Computed values

Q: What does DFT (r2SCAN) give for Ti2S3 (space group P-31c)?
A: The C_abs/V of a small sphere in water (400–700 nm) is 17 μm²/μm³ and the C_abs/V of a small sphere in water (700–1350 nm) is 11 μm²/μm³.

Task: estimate the DFT (r2SCAN) result for PtAl2 (space group Pnma).
Answer: C_abs/V of a small sphere in water (400–700 nm) 15 μm²/μm³ and C_abs/V of a small sphere in water (700–1350 nm) 7.8 μm²/μm³

Task: estimate the DFT (r2SCAN) result for trigonal Ga₇Al₂ (space group P3̄1m).
Answer: C_abs/V of a small sphere in water (400–700 nm) 1.4 μm²/μm³ and C_abs/V of a small sphere in water (700–1350 nm) 0.41 μm²/μm³

Task: estimate the DFT (r2SCAN) result for tetragonal La₄RhAg₃ (space group P4/mmm).
Answer: C_abs/V of a small sphere in water (400–700 nm) 21 μm²/μm³ and C_abs/V of a small sphere in water (700–1350 nm) 8.5 μm²/μm³

Q: What does DFT (r2SCAN) give for hexagonal LaPdSn (space group P6̄2m)?
A: The C_abs/V of a small sphere in water (400–700 nm) is 15 μm²/μm³ and the C_abs/V of a small sphere in water (700–1350 nm) is 4.0 μm²/μm³.

Task: estimate the DFT (r2SCAN) result for tetragonal ScFe₃Rh₄ (space group P4/mmm).
Answer: C_abs/V of a small sphere in water (400–700 nm) 9.9 μm²/μm³ and C_abs/V of a small sphere in water (700–1350 nm) 3.4 μm²/μm³

Task: estimate the DFT (r2SCAN) result for tetragonal NbIrAl₂ (space group P4/mmm).
Answer: C_abs/V of a small sphere in water (400–700 nm) 14 μm²/μm³ and C_abs/V of a small sphere in water (700–1350 nm) 5.4 μm²/μm³

Task: estimate the DFT (r2SCAN) result for tetragonal Cu₁₂AuGa₃ (space group P4/mmm).
Answer: C_abs/V of a small sphere in water (400–700 nm) 25 μm²/μm³ and C_abs/V of a small sphere in water (700–1350 nm) 1.5 μm²/μm³

Q: What does DFT (r2SCAN) give for La4Ni2Au5 (space group P2/m)?
A: The C_abs/V of a small sphere in water (400–700 nm) is 21 μm²/μm³ and the C_abs/V of a small sphere in water (700–1350 nm) is 6.6 μm²/μm³.

Q: What does DFT (r2SCAN) give for orthorhombic LaCoGa₄ (space group Cmcm)?
A: The C_abs/V of a small sphere in water (400–700 nm) is 13 μm²/μm³ and the C_abs/V of a small sphere in water (700–1350 nm) is 4.4 μm²/μm³.

Q: What does DFT (r2SCAN) give for rhombohedral Y₂Pt₂Zn₁₅ (space group R3̄m)?
A: The C_abs/V of a small sphere in water (400–700 nm) is 17 μm²/μm³ and the C_abs/V of a small sphere in water (700–1350 nm) is 3.6 μm²/μm³.

Q: What does DFT (r2SCAN) give for NiSnGe (space group Pnma)?
A: The C_abs/V of a small sphere in water (400–700 nm) is 13 μm²/μm³ and the C_abs/V of a small sphere in water (700–1350 nm) is 5.2 μm²/μm³.

Q: What does DFT (r2SCAN) give for tetragonal Ag₄Au₄Te (space group I4/mmm)?
A: The C_abs/V of a small sphere in water (400–700 nm) is 20 μm²/μm³ and the C_abs/V of a small sphere in water (700–1350 nm) is 4.2 μm²/μm³.

Task: estimate the DFT (r2SCAN) result for orthorhombic Ba₂Sr₃Zn₂ (space group Cmmm).
Answer: C_abs/V of a small sphere in water (400–700 nm) 46 μm²/μm³ and C_abs/V of a small sphere in water (700–1350 nm) 8.0 μm²/μm³

Q: What does DFT (r2SCAN) give for hexagonal Ta₂V₃Cu (space group P6₃/mmc)?
A: The C_abs/V of a small sphere in water (400–700 nm) is 12 μm²/μm³ and the C_abs/V of a small sphere in water (700–1350 nm) is 4.0 μm²/μm³.

Task: estimate the DFT (r2SCAN) result for SrNiPtGe2 (space group I-4m2).
Answer: C_abs/V of a small sphere in water (400–700 nm) 20 μm²/μm³ and C_abs/V of a small sphere in water (700–1350 nm) 10 μm²/μm³

Task: estimate the DFT (r2SCAN) result for PdAu2Al2 (space group Cmc21).
Answer: C_abs/V of a small sphere in water (400–700 nm) 18 μm²/μm³ and C_abs/V of a small sphere in water (700–1350 nm) 4.9 μm²/μm³

Q: What does DFT (r2SCAN) give for tetragonal Ti₃Ru₂Au (space group P4/mmm)?
A: The C_abs/V of a small sphere in water (400–700 nm) is 9.4 μm²/μm³ and the C_abs/V of a small sphere in water (700–1350 nm) is 4.3 μm²/μm³.

Task: estimate the DFT (r2SCAN) result for Sr3LaAg4 (space group P4/mmm).
Answer: C_abs/V of a small sphere in water (400–700 nm) 32 μm²/μm³ and C_abs/V of a small sphere in water (700–1350 nm) 11 μm²/μm³

Task: estimate the DFT (r2SCAN) result for orthorhombic BaPd₂In₅ (space group Immm).
Answer: C_abs/V of a small sphere in water (400–700 nm) 20 μm²/μm³ and C_abs/V of a small sphere in water (700–1350 nm) 3.7 μm²/μm³

Task: estimate the DFT (r2SCAN) result for orthorhombic Ca₂Pd₂Cu (space group Fdd2).
Answer: C_abs/V of a small sphere in water (400–700 nm) 25 μm²/μm³ and C_abs/V of a small sphere in water (700–1350 nm) 7.6 μm²/μm³

Q: What does DFT (r2SCAN) give for orthorhombic BaAu₂Zn₅ (space group Immm)?
A: The C_abs/V of a small sphere in water (400–700 nm) is 15 μm²/μm³ and the C_abs/V of a small sphere in water (700–1350 nm) is 3.7 μm²/μm³.

Task: estimate the DFT (r2SCAN) result for tetragonal CaAg₈ (space group I4/mmm).
Answer: C_abs/V of a small sphere in water (400–700 nm) 41 μm²/μm³ and C_abs/V of a small sphere in water (700–1350 nm) 1.8 μm²/μm³

Task: estimate the DFT (r2SCAN) result for tetragonal Ni₄Cu₅ (space group I4/mmm).
Answer: C_abs/V of a small sphere in water (400–700 nm) 18 μm²/μm³ and C_abs/V of a small sphere in water (700–1350 nm) 4.2 μm²/μm³